Crystal; Symmetry; Functional; Remark; Result
Ni2AuIn; P4/mmm; vdW-DF3-opt2; doubtful: the average over energy may be far from the value at the Fermi level itself, and can even change the other way; density of states within about 0.2 eV of the Fermi level 0.315 states/eV per atom
Ni₃Ga; I4/mmm; r2SCAN+rVV10; -; "density of states within about 0.2 eV of the Fermi level 1.311 states/eV per atom; mean Fermi velocity 1.831 10⁵ m/s"